First-principles data

With HSE06, we obtain for the Pt–Sn complex (Pt$_{\mathrm{Si}}$–Sn$_{\mathrm{Si}}$) in diamond cubic silicon (charge +1, spin 1/2, about Cs symmetry, nucleus: Si with 3 Si at 2.33 to 2.36 Å and 1 Sn at 2.55 Å, 6.22 Å from the atom with the most spin) (remark: the isotropic part lacks core polarization) a weakest principal silicon-29 hyperfine coupling of -5.87 MHz, an intermediate-magnitude principal value of the ²⁹Si hyperfine tensor of -5.88 MHz and a silicon-29 hyperfine interaction along the principal axis of strongest coupling of -19.6 MHz.

Calculations on Rh on Si's site in 4H-SiC (P63mc) (4H polytype, charge 0, spin 1/2, on the hexagonal site of Si, about Cs symmetry, nucleus: Si with 4 C at 1.87 to 1.89 Å, 3.12 Å from the atom with the most spin, mean of 2 alike) with HSE06 (remark: the isotropic part lacks core polarization) yield a weakest principal silicon-29 hyperfine coupling of -19.0 MHz, an intermediate-magnitude principal value of the ²⁹Si hyperfine tensor of -19.6 MHz and a silicon-29 hyperfine interaction along the principal axis of strongest coupling of -23.8 MHz.